At the PBEsol on rescaled r2SCAN geometries level, a free-standing (101) slab, 2.88 nm thick, of Al3Ti (I4/mmm) (D0₂₂ structure, 33 atomic layers, Al-terminated on both faces with the cut 0.87 Å above the next Al layer, 300 K, current along [010]) (remark: not checked against measurements) shows a ballistic conductance per unit width for a Fermi level shift of -0.2 eV of 19.7 G₀/nm, a ballistic conductance per unit width for a Fermi level shift of -0.1 eV of 18.2 G₀/nm, a ballistic conductance per unit width for a Fermi level shift of +0.1 eV of 15.0 G₀/nm and a ballistic conductance per unit width for a Fermi level shift of +0.2 eV of 12.9 G₀/nm.
According to r²SCAN, a (110)-oriented ZnTe surface (F-43m) (19.5 Å thick slab, relaxed (1×1) surface cell, cleaved between planes 2.16 Å apart, both surfaces terminated by Zn and Te, topmost Te atom) has an atomic displacement along the outward surface normal from the bulk-truncated position of 0.20 Å, a magnitude of the lateral shift from the unrelaxed bulk position of 0.12 Å, a Bader effective charge Q of -0.55 e and a nearest Te–Zn separation of 2.585 Å.
According to LDA on PBEsol geometries, anti-site disordering in Zr3Al (Pm-3m) (degree of long-range order η = 0.00, 1 for perfect order, 0 for a random alloy) (remark: a cell changed shape, which a film might not allow) has a DOS at EF of 1.1 states/(eV atom) and a ΔE per atom with respect to the ideal crystal of 0.151 eV atom⁻¹.
According to r2SCAN on r2SCAN+rVV10 geometries, one H2 molecule in amorphous GeO2 (at one cell's bottleneck, in a ring of 11 Ge and 11 O atoms, centred 2.15 Å from the nearest atom of the undisturbed glass, closest contact H to O 2.08 Å) (remark: not checked against measurements; a learned potential made the glass) has an overall permeation barrier along the optimal minimum-energy path (MEP) through the glass, referenced to the isolated gas species of 0.65 eV and a diffusion barrier (highest point on the lowest-barrier path through the glass, relative to the lowest-energy site) of 0.68 eV.
At the HSE06 on r2SCAN+rVV10 geometries level, wurtzite AlN alloyed with Y at 33.3% of the cation sites ((0001) film, εxx = εyy = +1%, single SQS cell (Al32Y16N48), lowest unconstrained switching pathway found, 48 f.u. switched) (remark: not checked against measurements) shows a ferroelectric switching barrier of 24.3 meV per formula unit.
According to r2SCAN+rVV10, an MFM capacitor at V = 0 (film: Pca21 HfO2 (001), both electrodes: W (110)) (8 cation planes thick, bcc W strained to fit the film, abrupt single-domain model, polarization counted from cubic fluorite, with 1/2 O added for each outermost cation at its top interface) (remark: not checked against measurements; such voltages were far off in lab checks, mostly with the wrong sign) has a built-in potential Vbi (n-type Schottky barrier at the top electrode minus that at the bottom, at D = 0) of 0.00 V.
At the RPBE on rescaled r2SCAN geometries level, a free-standing 1.09 nm thick (111) film of Nb3Al (Pm-3n) (15 atomic layers, both faces Al-terminated, 300 K, current along [1-21]) (remark: not checked against measurements) shows a ballistic conductance per unit width of 3.23 G₀/nm, a ballistic electrical conductance divided by cross-section area of 0.228 ×10¹⁵ S/m², a conductance per unit cross section relative to bulk in the ballistic limit of 0.228 and a σ/σ_bulk (same constant τ) of 0.110.
At the rev-vdW-DF2 level, an ordered monolayer of the phosphonic acid C6H7O3P (R-PO(OH)2 → RPO3H* + ½ H2, R = phenyl) on bare Ir(111) (3.93 molecules per nm², 2 per cell) (remark: not checked against measurements) shows a bare-substrate work function of 5.80 eV.
At the HSE06 level, a C atom occupying an Al lattice site next to a F atom occupying an O lattice site in alpha-Al2O3 (R-3c) (charge +3, spin 1/2, about C1 symmetry, nucleus: Al with 5 O at 1.80 to 1.92 Å, 1.9 Å from the atom with the most spin) (remark: the isotropic part lacks core polarization) shows a smallest-magnitude principal component of A(²⁷Al) of -15.4 MHz, an intermediate-magnitude principal component of A(²⁷Al) of -18.6 MHz and an aluminum-27 A-tensor principal value with the largest magnitude of -18.8 MHz.
At the r²SCAN level, a Cl interstitial defect in HfN (Fm-3m) (Cl pushes one N aside and takes its lattice position, Cl2 atmosphere at 1 bar, barring compound formation) (remark: not checked against measurements; the small cell strains the interstitial, raising its energy) shows a log10 of the chlorine solubility (atoms per host atom) at 100 °C of -104.2, a log10 of the chlorine solubility (atoms per host atom) at 400 °C of -59.7 and a log10 of the chlorine solubility (atoms per host atom) at 800 °C of -39.0.
According to r2SCAN ΔSCF on r2SCAN+rVV10 geometries, a B atom (in B2H6; bonded to 4 H, and to Hf of the surface) of reacted B2H6 (rearranged) on monoclinic HfO2 with a fluorinated (001) face carrying bridging fluorine at an areal density of 7.6 nm⁻² (adsorbed at an areal density of 0.95/nm²) (remark: its lab check passed, but had no case like this; one of several forms of this termination; the surface is metastable, as it has a lower form; other products may be lower) has a B 1s core-level binding energy (CLBE, from the surface's pre-adsorption vacuum level, aligned to one measured peak) of 194.06 eV.
At the DD-PBE0 on HSE06 geometries level, a Cd atom occupying a Ga lattice site next to a H interstitial defect in GaP (charge -1, spin 1/2, about C3v symmetry, nucleus: Ga with 4 P at 2.35 to 2.37 Å and 1 H at 2.57 Å, 2.57 Å from the atom with the most spin, mean of 3 alike) (remark: this charge is never the stable one; the isotropic part lacks core polarization) shows an A_iso(⁶⁹Ga) of 465 MHz and a ⁶⁹Ga anisotropic hyperfine parameter b (A∥ = a + 2b) of 8.90 MHz.
At the HSE06 level, C on Si's site with added H near the interface of nitrided SiO2 on 4H-SiC(11-20) (6.8 Å into the 4H-SiC from interface 1) (remark: one site in one model; the passivant doesn't stay bonded at the defect; this method missed its lab check) shows an Et − Ev (+1/0), 4H-SiC of 1.49 eV and an Et − Ev (0/-1), 4H-SiC of 2.63 eV.
At the PBEsol ΔSCF on r2SCAN+rVV10 geometries level, a C atom (bonded to H, 2 C and Hf; one of 5 alike) of intact adsorbed HfCp2Cl2 on bare Ru(0001) (coverage 0.99 per nm²) (remark: its lab check passed, but had no case like this; partly dissociated, with a bond stretched by over 18%) shows a C 1s binding energy (referenced to the Fermi level, calibrated to one measured line) of 284.45 eV.
At the HSE06-D3(BJ)//r2SCAN+rVV10 level, the reaction Cd(NMe2)* + F* + HNMe2(g) → Cd(NMe2)2* + HF(g) at a top Cd atom (originally bonded to 7 F) on CdF2 surface with (111) orientation (1.50 nm² slab cell) (remark: not checked against measurements; a state may be metastable) shows a reaction energy of ligand uptake of 1.04 eV.
According to r2SCAN+rVV10, polar orthorhombic Hf0.5Zr0.5O2 (space group Pca2_1) with 6.25% of the cations replaced by Y and 6.25% by Ta (+2% biaxially strained (001) film, disorder represented by a single Hf14Zr14Y2Ta2O64 SQS, concerted polarization flip via Pbcm as the oxygens pass between cations from one side of their plane to the other) (remark: this method missed its lab check; real films switch at far lower fields) has a forward-switching intrinsic Ec, from the steepest gradient of the energy–polarization path of 15.2 MV/cm and an intrinsic coercive field from the maximum slope of the switching path, backward of 15.2 MV/cm.
According to r²SCAN, a freestanding [100]-oriented nanowire, 0.45 nm in diameter, of ZrN (Fm-3m) (6-atom Zr3N3 repeat unit) (remark: this method missed its lab check on elements' work functions; magnetic here, unlike the bulk, perhaps spuriously) has a work function Φ of 2.62 eV.
According to TASK on r2SCAN+rVV10 geometries, a short-circuited metal-insulator-metal stack (metal: Mo(110), insulator: wurtzite Al0.67Sc0.33N(0001)) (8 cation planes thick, ordered alloy with zigzag chains of the rarer cation, at -2% biaxial strain, bcc Mo strained to fit the film, abrupt single-domain model) (remark: the same calculation in r2SCAN+rVV10 missed its lab check; the electrode is strained by up to 6.3%; includes any change in the interface's bonding) has a ferroelectric modulation of the electron barrier height (polarisation away from minus towards the electrode) of -0.69 eV.
At the RPBE ΔSCF on r2SCAN+rVV10 geometries level, a Cl atom (bonded to Si, and to Ta of the surface; one of 2 alike) of intact adsorbed SiH2Cl2 on bare cubic TaN(100), distorted (coverage 0.65 per nm²) (remark: not checked against measurements; the thin slab distorts; the surface is metastable, as it has a lower form; the slab is probably too thin, so it may be 0.4 eV off; at best metastable, as a reacted form is lower) shows a BE(Cl 2p3/2) + Φ(adsorbate-free surface) − BE(Cl 2p3/2, Cl bonded to Si in SiH2Cl2 gas) of -3.38 eV.
At the HSE06//r2SCAN+rVV10 level, the reaction HF(g) → HF(surface, split or whole) on α-quartz SiO2(10-10) with 7.6 vicinal silanols per nm², after adsorbing 0.8 HF per nm² (1.31 nm² slab cell) (remark: not checked against measurements) shows an average reaction energy from zero to this coverage of -0.64 eV.
At the r²SCAN level, an added Rh atom in a-LaAlO3 (charge state +3, averaged over the lowest-energy site in each cell) (remark: this method missed its lab check; a learned potential made the glass) shows a dNN of Rh of 1.92 Å.
According to DD-PBE0 on HSE06 geometries, a Ga atom occupying a P lattice site in InP (charge 0, spin 1, about C3v symmetry, nucleus: In with 1 Ga at 2.54 Å and 3 P at 2.57 Å, 2.54 Å from the atom with the most spin) (remark: the ground state is unsure; the isotropic part lacks core polarization) has an A_iso(¹¹⁵In) of -109 MHz and an anisotropic ¹¹⁵In hyperfine interaction constant b (A∥ = a + 2b) of -1.21 MHz.
According to PBEsol on HSE06 geometries, a Ni atom occupying a Ti lattice site in anatase TiO2 (charge -2, spin 1, about D2d symmetry, nucleus: Ti with 6 O at 1.83 to 2.00 Å, 3.74 Å from the atom with the most spin, mean of 4 alike) has a spin density integrated over the atom's Voronoi cell of 0.023 electrons.
At the LDA level, wurtzite ZnS alloyed with Ca at 8.33% of the cation sites (zero stress, single Zn44Ca4S48 SQS, lowest-energy unconstrained switching path found, 48 f.u. reversed) (remark: not checked against measurements) shows a ferroelectric switching barrier of 75.4 meV per formula unit.
At the B3LYP-D4/C-PCM level, the first intermediate in the aqueous cleavage of the Si-O bond of Si(OH)3-OSi(NH2)3 (a cluster model of silicon oxynitride) by water (3 further explicit waters, in pure water, associative path; at this point: adduct) shows a length of the Si–O bond to the leaving group of 1.646 Å.
According to HSE06-D3(BJ)//r2SCAN+rVV10, the etch step (*Ge)GeBr3 + HF(g) + H2O(g) → *GeH + GeBr3F(g) + H2O(g) (HF breaking the last Ge-Ge back bond, with H2O as the proton's relay) on H-terminated Ge(111) (one H per surface Ge atom) (A_cell = 1.25 nm²) (remark: r2SCAN+rVV10 missed its lab check on barriers; a lower path may exist) has an Ea (from the adsorbed state) of 2.87 eV, an E(TS) − E(separated reactants) of 2.09 eV and a reverse activation energy relative to the adsorbed products of 1.80 eV.
At the r²SCAN level, interstitial N paired with interstitial O in Co (Fm-3m) (108-site supercell, N–O distance 2.54 Å, 2 shared host neighbors, N coordinated by 6 Co and O by 6 Co) shows a change in total relaxation volume on association of the two defects of 0.2 Å3, a maximum host-atom displacement of 0.25 Å, a Bader charge on N of -1.22 e, a nearest N–Co separation of 1.86 Å, a Bader charge on O of -1.16 e and a nearest O–Co separation of 1.92 Å.
According to LDA, polar orthorhombic Hf0.5Zr0.5O2 (space group Pca2_1) with 3.12% of the cations replaced by Y and 3.12% by P (fully relaxed, single Hf15Zr15YPO64 SQS) (remark: not checked against measurements) has a mean optical dielectric constant of 5.22.
At the transition-state theory with Eckart tunneling on PBE0-D3(BJ)//ωB97X-D3(BJ) level, the gas-phase protolysis Rh(CH2CHCH2)(CO)2 + CH3C(O)OH → Rh(CH3C(O)O)(CO)2 + CH3CHCH2 (remark: the same calculation in ωB97M-V missed its lab check on rates; part of the path wasn't followed, so the barrier may be higher) shows a log₁₀[k∞(100 °C)/(cm³ molec⁻¹ s⁻¹)] of -22.4, a log₁₀[k∞(200 °C)/(cm³ molec⁻¹ s⁻¹)] of -21.0, a log₁₀[k∞(300 °C)/(cm³ molec⁻¹ s⁻¹)] of -20.1 and a log₁₀[k∞(400 °C)/(cm³ molec⁻¹ s⁻¹)] of -19.3.
At the r2SCAN+rVV10 level, the ligand transfer O* + CF4 → O-CF3* + F*, which hands F to a top In atom (originally bonded to 5 O) on bare bixbyite In2O3(111) surface (1.78 nm² slab cell) (remark: the ligand ends on another atom) shows a ZPVE correction to ΔE_rxn (product relative to separated reactants) of 0.01 eV.
According to r2SCAN + T-matrix and Boltzmann transport, a Fe interstitial defect in zinc blende Ge0.5Si0.5 (ordered structure, charge state +1, 3 unpaired electrons, free-carrier scattering neglected, defect concentration 1 × 10²⁰ cm⁻³) (remark: this method missed its lab check on dopants that give free carriers; leaves out scattering by the defect's spin or reorientation; rough, as its electronic state depends on the k-points; the real, disordered material conducts heat much less well) has a mode-averaged phonon-defect scattering rate at ν = 0.5 THz of 0.010 ns⁻¹, a mode-averaged phonon-defect scattering rate at ν = 1 THz of 0.21 ns⁻¹, a mode-averaged phonon-defect scattering rate at ν = 1.5 THz of 2.1 ns⁻¹, a mode-averaged phonon-defect scattering rate at ν = 2 THz of 75 ns⁻¹, a mode-averaged phonon-defect scattering rate at ν = 3 THz of 55 ns⁻¹ and a mode-averaged phonon-defect scattering rate at ν = 4 THz of 59 ns⁻¹.
At the r2SCAN+rVV10 level, one He atom in amorphous SiO_x network with stoichiometry x = 1.75 (represented by Si40O70) (min.-energy site, 1 cell, d(center–nearest atom) = 3.08 Å in pristine glass, min. contact d(He···O) = 3.10 Å) (remark: not checked against measurements; the glass is a bond-switching model) shows a solution energy (relative to the free gas, negative if bound) of -0.05 eV and a zero-point energy correction to the solution energy of 0.01 eV.